DFT results

[DFT-PBEsol] TiNbN2 (P-6m2, hexagonal): average volume per atom = 10 Å³/atom